Calculated properties

We ran r2SCAN0 on tetragonal Ba₂₃Sr₈ScO₃₂ in P4/mmm and found that its calculated band gap is 0.00 eV.
We ran DD-RSH-CAM, as a correction to r2SCAN on a (101̄4)-oriented rhombohedral Mg₂SeS surface in R3̄m and found that its ionisation energy by DD-RSH-CAM at the most stable face is 5.81 eV and its electron affinity by DD-RSH-CAM is 2.41 eV.
We ran r2SCAN on trigonal Li₃YCu₈ in P3m1 (remark: +1.77 eV on another face) and found that its adsorption energy of H less that of S by r2SCAN is 2.32 eV.
We ran r2SCAN on the point defect Hᵢ in tetragonal Ba₂Mg₃In₅ in P4̄m2 and found that its binding energy of one added H atom is 0.04 eV, its volume that one added H atom takes up is 1.2 Å³ and its change of the cell's net moment with one H atom added is 0.00 μB.
When tetragonal V₂SiO₅ in I4₁/amd is calculated with r2SCAN, the energy of a vacancy of O in a face is 4.92 eV.
When cubic BaLa₂O₄ in Fd3̄m is calculated with r2SCAN+rVV10, the formation energy is -3.44 eV per atom.
We ran r2SCAN+rVV10 on a (0001)-oriented hexagonal CuNb₄Se₈ surface in P6₃/mmc and found that its surface energy is 0.41 J/m².
We ran r2SCAN on the neutral point defect V_{O} in monoclinic NaDyO₂ in C2/c (remark: 4f moments left out) and found that its change of the net moment by a vacancy is 0.00 μB.